Computed values

[HSE06] MgTe6O13 [R-3, #148]: theoretical minimum direct energy gap = 4.37 eV, theoretical fundamental gap including spin–orbit effects = 4.20 eV
[HSE06] SrCa2O3 [P-3m1]: theoretical minimum direct energy gap = 5.29 eV, theoretical fundamental gap including spin–orbit effects = 4.96 eV
[r²SCANh] TaCu3Po4 [P-43m, #215]: theoretical minimum direct energy gap = 2.09 eV, crystallographic density Dx = 8.81 g cm⁻³, ΔE vs. competing phases = -67 meV per atom
[HSEsol] LiCuO [I4/mmm, #139]: theoretical minimum direct energy gap = 2.99 eV, crystallographic density Dx = 4.33 g cm⁻³, ΔE vs. competing phases = -13 meV per atom
[HSE06] Ca3GeO5 [P4/ncc, #130]: theoretical minimum direct energy gap = 4.91 eV
[HSE06] Ti(SO4)(OH)2 [P-1]: theoretical minimum direct energy gap = 4.75 eV
[r²SCAN] LaLuS3 [Pnma, #62]: theoretical minimum direct energy gap = 0.96 eV
[HSE06] K6Si2H5S4F [P21, #4]: theoretical minimum direct energy gap = 4.42 eV, crystallographic density Dx = 1.78 g cm⁻³, ΔE vs. competing phases = 35 meV per atom
[HSE06] NaLiO [Pnma, #62]: theoretical minimum direct energy gap = 4.11 eV
[HSE06] Gd2GeO5 [P21/c, #14]: theoretical minimum direct energy gap = 5.63 eV
[r²SCAN] Li6InN3 [P63/m]: theoretical minimum direct energy gap = 0.92 eV
[HSE06] K2Hf(PO4)2 [P-3, #147]: theoretical minimum direct energy gap = 6.93 eV